| compound | case | theory | remark | result |
|---|---|---|---|---|
| dimerized Ge(100)-(2×1) with each dimer atom's dangling bond saturated by one H | ordered monolayer of the alkene C12H7F17 (Ge-H* + R-CH=CH2 → Ge-CH2CH2R*, R = 1H,1H,2H,2H-perfluorodecyl), packing density 3.13 molecules/nm², 2 per supercell | r2SCAN+rVV10 on rev-vdW-DF2 geometries | not checked against measurements | reaction energy per molecule relative to the uncoated surface and gas-phase molecules (negative = favorable) -2.29 eV |
| bare Ru(0001) | ordered monolayer of the carboxylic acid C5H10O2 (R-COOH → RCOO* + ½ H2, R = butyl), 3.97 molecules per nm², 1 per cell | rev-vdW-DF2 | not checked against measurements | reaction energy per molecule relative to the uncoated surface and gas-phase molecules (negative = favorable) -1.58 eV; ΔE_rxn per unit area (vs uncoated surface + gas, negative if exothermic) -6.3 eV/nm²; substrate workfunction (WF) before SAM deposition 5.35 eV |
| bare α-Al2O3(0001) | ordered monolayer of the alcohol C18H38O (R-OH → RO* + H*, R = octadecyl, H* on a surface anion), 2.56 molecules per nm², 1 per cell | BEEF-vdW on rev-vdW-DF2 geometries | not checked against measurements | reaction energy per molecule relative to the uncoated surface and gas-phase molecules (negative = favorable) -2.68 eV |
| pristine (111) facet of Au | ordered monolayer of the thiol C10H5F17S (R-SH → RS* + ½ H2, R = 1H,1H,2H,2H-perfluorodecyl), packing density 2.29 molecules/nm², 1 per supercell | r2SCAN+rVV10 on rev-vdW-DF2 geometries | not checked against measurements; without the metal adatoms that real thiolates bind; without the herringbone reconstruction | reaction energy per molecule relative to the uncoated surface and gas-phase molecules (negative = favorable) -1.61 eV |